Computed values

- ZrTa3Si4Te4 in I4mm, +2.4% biaxial strain in the (001) plane: GAM density of states within about 0.4 eV of the Fermi energy 0.401 states/eV per atom
- tetragonal Cu$_4$Ca$_4$SbAs$_3$ in I4mm: DFT-r2SCAN density of states within about 0.4 eV of the Fermi energy 0.083 states/eV per atom
- La2Co3Ni in R-3m: DFT-PBEsol density of states within about 0.4 eV of the Fermi energy 1.043 states/eV per atom, degree of spin polarisation around E$_F$ -34.53 %, Hill-averaged shear modulus G$_H$ 22.24 GPa, aggregate Young's modulus Y (VRH) 62.59 GPa, c$_{11}$ 163.5 GPa, c$_{12}$ 128.8 GPa
- monoclinic Pt$_3$Mn$_6$WMo$_2$ in C2/m: DFT-r2SCAN (remark: doubtful) density of states within about 0.4 eV of the Fermi energy 0.654 states/eV per atom, degree of spin polarisation around E$_F$ -38.75 %, largest atomic spin magnetic moment 2.801 μB
- Zr3Ti6CN2 in C2/m, +1.6% biaxial strain in the (001) plane: r2SCAN+SOC density of states within about 0.4 eV of the Fermi energy 0.663 states/eV per atom, E(ε) − E(0) 6.971 meV/atom, avg. in-plane stress (+ = tension) 4.396 GPa
- hexagonal Zr$_3$O$_2$S in P6$_3$/mmc, on the lattice of Zr3C2S: revTPSS density of states within about 0.4 eV of the Fermi energy 0.563 states/eV per atom
- tetragonal Rh$_2$RuCuZr$_8$ in I4/mmm: DFT-PBEsol density of states within about 0.4 eV of the Fermi energy 0.787 states/eV per atom
- orthorhombic Bi$_2$In$_3$ScO$_4$ in Amm2: DFT-PBEsol density of states within about 0.4 eV of the Fermi energy 0.252 states/eV per atom, ω$_{max}$(Γ) of the simulation cell 635.7 cm^-1